Calculated properties

Crystal  Case  Functional  Bader partial charge q on one gallium atom lying 2.7 Å from the defect center [e]  Average net Bader charge of 2 oxygen atoms at a distance of 2.8 Å from the defect centre [e]  Bader partial charge q on one oxygen atom lying 2.9 Å from the defect center [e]  Bader partial charge q on one oxygen atom lying 3.0 Å from the defect center [e]  Bader partial charge q on one oxygen atom lying 3.5 Å from the defect center [e]  Bader partial charge q on one gallium atom lying 4.0 Å from the defect center [e]
beta-Ga2O3  beryllium substitutional on gallium complexed with an aluminum substitutional on gallium (Be_Ga–Al_Ga), charge -1, on the Ga site with 6 O at 1.94 to 2.07 Å and the Ga site with 4 O at 1.84 to 1.87 Å  r²SCAN  1.99  -1.40  -1.40  -1.41  -1.39  1.90